First-principles data

Crystal, Symmetry, Method, Density [g/cm^3], E_hull (compound itself excluded from the hull) [meV atom⁻¹], Cohesive energy (E_coh) [eV per atom]
MoAlO₃, "P3̄1m, #162", r2SCAN meta-GGA, 4.85, 277, 5.88